Simulation summary

According to r2SCAN on HSE06 geometries, the S-Sr pair (SO–SrHf) in monoclinic HfO2 (q = -1, S = 1/2, 3-fold coordinated O site with a mean Hf–O distance of 2.08 Å, approximate C1 symmetry) (remark: this charge is never the stable one) has a net unpaired spin on all hafnium atoms combined of 0.00 electrons, a net unpaired spin on all oxygen atoms combined of 0.42 electrons, a net unpaired spin on all sulfur atoms combined of 0.56 electrons and a net unpaired spin on all strontium atoms combined of 0.02 electrons.

According to HSE06, the La-Ta pair (LaZr–TaHf) in ordered Hf0.5Zr0.5O2 in Pc, #7 (polar orthorhombic phase, Hf and Zr in alternate (001) planes, charge +1, spin 1/2, about C1 symmetry, nucleus: Hf with 7 O at 2.01 to 2.33 Å, 2.08 Å from the atom with the most spin) (remark: a lower, rearranged state exists) has an integrated spin magnetization in the atom's Voronoi volume of -0.012 electrons, a l = 0 projected spin population in the atom's PAW sphere of -0.001 electrons, a Np↑ − Np↓ in the atom's PAW sphere of -0.001 electrons and a d-orbital spin population in the atom's PAW sphere of -0.012 electrons.

According to LC-ωPBE-D3(BJ)/SMD//B3LYP-D4, the aqueous cleavage of the Si-Si bond of SiH(SiH3)(OH)-SiH3 (a cluster model of silicon) by water (helped by NH3) (3 further explicit waters, etchant at 1 mol/L, associative path) (remark: this method missed its lab check) has an activation free energy at 25 °C (largest rise from the reactants or any earlier minimum) of 66.2 kJ mol⁻¹ and a log10 of the reaction rate per bond in 1/s from the Eyring equation at 25 °C with 1 M etchant of 1.2.

According to harmonic transition-state theory on rev-vdW-DF2, the reaction Ir(MeCp)(cod)* → Ir(cyclo[CCH2CH2CHCHCH2CH2CH])(MeCp)* + H* on Ir(111) precovered with 5.0 O per nm² (1.61 nm² cell, cod: 1,5-cyclooctadiene) (remark: this method missed its lab check on clean surfaces' barriers; an adsorbate's ring lies on the surface, and has nearly left its metal) has a log10 of the backward rate constant in site⁻¹ s⁻¹ at 300 °C and unit coverages of -7.2.

At the LDA on r2SCAN+rVV10 geometries level, a P-3m1 hexagonal La2O3 (0001) film, free-standing, 6 cation layers (indexed on a 3.9 × 3.9 × 6.1 Å cell, 2×2 cell, bare, doped with 1 Hf for La and 1 N for O per 53 Å² cell, dopants in the second cation layer) (remark: the same calculation in r2SCAN+rVV10 missed its lab check) shows a segregation energy from the film's middle (negative if favorable) of -0.407 eV per Hf.

According to optB88-vdW//rev-vdW-DF2, the reaction tmeda* → CH3N(CH2)CH2CH2N(CH3)CH3* + H* on Al-terminated Ni2Al3(10-11) (tmeda: tetramethylethylenediamine) (remark: not checked against measurements) has a reaction energy with each species adsorbed separately of -0.59 eV.

According to transition-state theory on HSE06-D3(BJ)//r2SCAN+rVV10 with a ωB97M-V cluster correction, the reaction N-H* + PO(OMe)3 → N-PO(OMe)2* + MeOH (first ligand exchange) on β-Si3N4(0001) with 6.0 NH2 and 6.0 NH per nm² (1.50 nm² cell) (remark: r2SCAN+rVV10 missed its lab check on barriers) has a log10 surface reaction rate constant (s⁻¹, from the adsorbed state, 100 °C) of -11.6, a log10 surface reaction rate constant (s⁻¹, from the adsorbed state, 200 °C) of -6.6, a log10 surface reaction rate constant (s⁻¹, from the adsorbed state, 300 °C) of -3.4 and a log10 surface reaction rate constant (s⁻¹, from the adsorbed state, 400 °C) of -1.1.

At the PBEsol on HSE06 geometries level, the Hf-Sc pair (HfAl–ScAl) in AlN (charge -1, spin 1, about Cs symmetry, nucleus: Al with 4 N at 1.87 to 1.92 Å, 4.63 Å from the atom with the most spin) (remark: the isotropic part lacks core polarization) shows a ²⁷Al isotropic hyperfine coupling constant of 6.67 MHz and a b(²⁷Al) = (A∥ − A_iso)/2 of 0.25 MHz.